Within r2SCAN, a Zn atom (bonded to 4 O; 2.99 Å from the defect) at interstitial H (charge -1; as a hydroxyl; nearest metals Ga at 2.4 Å, Zn at 2.5 Å, Zn at 2.5 Å, Zn at 2.6 Å and Zn at 3.0 Å) in amorphous Ga-Zn oxide (Ga:Zn = 1:2) (remark: not checked against measurements; a learned potential made the glass; it may ionize in a larger cell; metals trap two of the electrons, and in HSE06 such forms are almost never as stable as charge +1; without the cell's charged background, about 0.2 eV higher per unit of positive charge; with the core hole its sign may differ) is found to have an initial-state Zn 1s binding-energy shift (relative to its element's mean in the defect-free film) of 0.42 eV and an initial-state Zn 1s binding-energy shift (relative to the same atom without the defect) of 0.19 eV. Within PBE0-D3(BJ)/SMD//B3LYP-D4, aqueous-phase Si-N cleavage by HF + HCl in SiF$_3$-N(SiH$_3$)$_2$ (SiN cluster model) (3 further explicit waters, etchant at 1 mol/L, its parts already together, associative path) (remark: this method missed its lab check; ωB97M-V's Si-N barriers are far below those from measured etch rates) is found to have a Gibbs energy barrier at 25 °C (largest rise from the reactants or any minimum reached first) of 49.0 kJ/mol and a log10 of the Eyring rate per bond in s⁻¹ (25 °C, 1 mol/L of preassociated etchant) of 4.2. the reaction Mo(CH2CHCH2)Cp(CO)2* → Mo(CH2CHCH)Cp(CO)2* + H* on Mo(110) was studied in optB88-vdW//rev-vdW-DF2 (remark: the same calculation in rev-vdW-DF2 missed its lab check; it probably has a faster way to split), where its activation barrier from the adsorbed reactant equals 0.75 eV and its energy of the transition state relative to the gas-phase reactant equals -4.10 eV. the transition state for the gas-phase silylation reaction SiH(CH$_3$)$_3$ + Si$_2$H$_6$ → CH$_3$SiH(CH$_3$)SiH$_3$ + SiH$_3$CH$_3$ (singlet path) was studied in ωB97X-D3(BJ), where its magnitude of the imaginary frequency equals 417 cm-1, its Si-Si distance (additional bond between the two reactants) equals 2.50 Å, its Si-Si Mayer bond order (additional bond between the two reactants) equals 0.47 and its total Hirshfeld charge on the first reactant's atoms equals 0.02 e. Within HSE06 on r2SCAN geometries, an O atom (bonded to 1 Ga and 2 Zn; 3.86 Å from the defect) at an O vacancy holding two H (charge +2; as one H on metal and a hydroxyl; the missing O was bonded to 2 In and 1 Ga; nearest metals Ga at 1.7 Å, In at 2.0 Å, In at 2.4 Å, Ga at 3.3 Å and Zn at 3.8 Å) in amorphous InGaZnO4 of low density (4.75 g/cm³) (remark: such values missed their lab check; a learned potential made the glass) is found to have a quadrupole coupling C_Q of ¹⁷O of 5.63 MHz. the gas-phase dissociative ionization e⁻ + GeMe3(NMe2) → GeMe3 + NMe2⁺ + 2 e⁻ was studied in PBE0-D3(BJ)//ωB97X-D3(BJ) (remark: not checked against measurements; a ground state's spin is unsure; the ion is taken intact, though it has a lower isomer), where its thermochemical threshold energy at 0 K equals 11.76 eV. Within rev-vdW-DF2, splitting of chemisorbed SiCl$_2$F into adsorbed SiCl$_2$ and a fluorine adatom on Si-terminated Mo$_5$Si$_3$(110) (remark: this method missed its lab check) is found to have an activation barrier from the adsorbed reactant of 0.58 eV. Within PBE0-D3(BJ)/SMD//B3LYP-D4, the aqueous oxidation of the Si-Si bond of SiH2(OH)-Si(SiH3)2GeH3 (a cluster model of SiGe) by peracetic acid (3 further explicit waters, etchant at 1 mol/L, multistep oxidation) (remark: this method missed its lab check) is found to have a Gibbs energy of the reactant complex relative to the separated reactants (25 °C) of 17.4 kJ/mol, a Gibbs energy of the first transition state relative to the separated reactants (Si-O forms and H transfer, 25 °C) of 81.4 kJ/mol, a Gibbs energy of the intermediate relative to the separated reactants (adduct, 25 °C) of 65.0 kJ/mol, a Gibbs energy of the second transition state relative to the separated reactants (Si-O forms, Si-Si breaks and O-O breaks, 25 °C) of 70.5 kJ/mol and a Gibbs energy of the product complex relative to the separated reactants (25 °C) of -465.1 kJ/mol. wurtzite GaN with 41.7% Sc on the cation sublattice ((0001) film at 0% biaxial strain, one quasi-random Ga28Sc20N48 cell) was studied in r2SCAN+rVV10 (remark: not checked against measurements), where its longitudinal sound speed along c at open circuit equals 6.90 km/s. the ligand exchange [HfCl$_2$(OH)$_2$(H$_2$O)$_2$] + Cl⁻ + H⁺ ⇌ [HfCl$_3$(OH)(H$_2$O)$_2$] + H$_2$O in water was studied in PBE0-D3(BJ)/SMD//B3LYP-D4 with 12 explicit outer waters (remark: not checked against measurements, and ωB97M-V/SMD's mean absolute error on binding constants is 1.8 log units), where its log10 of the equilibrium constant at 25 °C equals -0.9. Within a mean-field microkinetic model on r2SCAN+rVV10//rev-vdW-DF2 (worse than guessing on published processes), thermal atomic layer deposition of Ir on Ir(111) from IrCl3 and H2, with IrCl3 dosed first (doses: 10 Pa for 2 s then 100 Pa for 10 s, with 5 s purges) (remark: this model missed its lab check) is found to have a lowest temperature of the ALD window (scanned from 50 to 400 °C) of 100 °C and a highest temperature of the ALD window (scanned from 50 to 400 °C) of 275 °C. *CH$_3$C(N)NH → *CH$_3$C(N)N + *H on the Al/Co-terminated CoAl(110) facet was studied in harmonic transition-state theory on rev-vdW-DF2 (remark: this method missed its lab check on barriers), where its log10 of the forward rate constant in s⁻¹ (200 °C) equals 5.0, its log10 of the forward rate constant in s⁻¹ (300 °C) equals 6.5, its log10 of the forward rate constant in s⁻¹ (400 °C) equals 7.5 and its log10 of the backward rate constant in s⁻¹ (300 °C, per site at unit coverages) equals 2.5.